According to SevenNet-l3i5 (machine-learned potential), TaCeSbO (P4/nmm) (remark: without LO-TO splitting) has a top zone-centre optical mode of 326 cm-1.

At the HSE06 level, ZnCdMgTe3 (R3m) (remark: without LO-TO splitting) shows a top zone-centre optical mode of 263 cm-1.

According to PBEsol, Cd4ZnBeTe6 (Cm) (remark: without LO-TO splitting) has a top zone-centre optical mode of 423 cm-1.

At the r2SCAN level, HgZnS2 (Pmn21) (+0.75% equibiaxial strain in (001)) (remark: without LO-TO splitting) shows a top zone-centre optical mode of 321 cm-1.